* Ba2MgAl (Cmcm, orthorhombic): DFT (r2SCAN) bulk elastic modulus 22 GPa